Computed values

According to MGGAC, a nanosheet of CaHI has a calculated largest gap near E_F of 4.874 eV and a calculated gap between the highest occupied and lowest unoccupied levels of 4.874 eV.
At the DD-r²SCANH level, a neutral Te interstitial in Cd4HgZnTe6 (space group R3) (24-atom cell) shows a calculated largest gap near E_F of 1.107 eV and a calculated gap between the highest occupied and lowest unoccupied levels of 1.107 eV.
As measured, undoped ZrS (NaCl type, Fm-3m) has a band gap of 0 eV (a metal, no gap). At the evGW0@r²SCAN level, Hf substituting for Zr in ZrS (space group I41md) (1 in 18) shows a calculated largest gap near E_F of 0.226 eV and a calculated gap between the highest occupied and lowest unoccupied levels of 0.226 eV.
At the HSE06 level, a neutral H interstitial in Ge7SSe5Te (space group Cm) (42-atom cell) shows a calculated largest gap near E_F of 0.358 eV and a calculated gap between the highest occupied and lowest unoccupied levels of 0.000 eV.